First-principles data

- AgBi2 [P6/mmm]: PBEsol D(E) averaged from about 0.2 eV below to about 0.2 eV above EF 0.431 states/eV per atom, mean magnitude of the group velocity on the Fermi surface 9.608 10⁵ m/s
- Se2TiW [P-3m1]: PBEsol+SOC D(E) averaged from about 0.2 eV below to about 0.2 eV above EF 0.752 states/eV per atom, mean magnitude of the group velocity on the Fermi surface 3.647 10⁵ m/s
- rutile-type O2Ru, -1% strain applied along the [001] axis: optB88-vdW D(E) averaged from about 0.2 eV below to about 0.2 eV above EF 0.561 states/eV per atom, strain energy Es 1.493 meV per atom, uniaxial normal stress (compression negative) -3.831 GPa
- Co2NiPtSi4 [Pm]: SCAN D(E) averaged from about 0.2 eV below to about 0.2 eV above EF 0.223 states/eV per atom
- Co2GeSi [Pmn21]: PW91 D(E) averaged from about 0.2 eV below to about 0.2 eV above EF 0.489 states/eV per atom, spin polarisation near the Fermi level -29.24 %, maximum local spin moment 0.421 μB
- LaLi [Pm-3m]: r2SCAN+rVV10 D(E) averaged from about 0.2 eV below to about 0.2 eV above EF 1.505 states/eV per atom, mean magnitude of the group velocity on the Fermi surface 3.552 10⁵ m/s
- MoN2Zr [P-3m1]: r2SCAN (remark: doubtful) D(E) averaged from about 0.2 eV below to about 0.2 eV above EF 0.301 states/eV per atom, mean magnitude of the group velocity on the Fermi surface 3.576 10⁵ m/s
- BiSe4Ta [P-6m2], +1.5% isotropic strain within the (0001) plane: rev-vdW-DF2 D(E) averaged from about 0.2 eV below to about 0.2 eV above EF 0.782 states/eV per atom
- MoNb3W2 [P3m1], +1.6% strain applied along the [11-20] axis: PBE D(E) averaged from about 0.2 eV below to about 0.2 eV above EF 0.661 states/eV per atom, strain energy Es 2.496 meV per atom, uniaxial normal stress (compression negative) 2.911 GPa
- TaWS2Se2, sheet, -1.6% uniaxial strain in its plane, at right angles to a shortest lattice vector: PBE D(E) averaged from about 0.2 eV below to about 0.2 eV above EF 0.449 states/eV per atom, strain energy Es 3.072 meV per atom, uniaxial membrane stress (negative in compression) -1.838 N/m
- Al4CaSi4Sr [P2/m], -3% isotropic strain within the (001) plane: PBE (remark: doubtful) D(E) averaged from about 0.2 eV below to about 0.2 eV above EF 0.098 states/eV per atom
- C2TaW [P-6m2]: SCAN D(E) averaged from about 0.2 eV below to about 0.2 eV above EF 0.371 states/eV per atom, mean magnitude of the group velocity on the Fermi surface 6.763 10⁵ m/s
- CoN2 [P-3m1], constrained to the CoO2 lattice: rev-vdW-DF2 D(E) averaged from about 0.2 eV below to about 0.2 eV above EF 1.120 states/eV per atom, mean magnitude of the group velocity on the Fermi surface 2.805 10⁵ m/s
- Al3Ni2Rh [P-3m1]: LAK D(E) averaged from about 0.2 eV below to about 0.2 eV above EF 0.574 states/eV per atom
- Pt2Se6V [C2/m]: r2SCAN+rVV10 D(E) averaged from about 0.2 eV below to about 0.2 eV above EF 0.346 states/eV per atom, spin polarisation near the Fermi level 45.60 %, maximum local spin moment 1.697 μB
- CMo2NTi2 [I-4m2], biaxially strained by +2.4% in the (100) plane, cell otherwise fixed: PBE D(E) averaged from about 0.2 eV below to about 0.2 eV above EF 0.820 states/eV per atom, strain energy Es 19.09 meV per atom, mean biaxial stress (tension positive) 9.489 GPa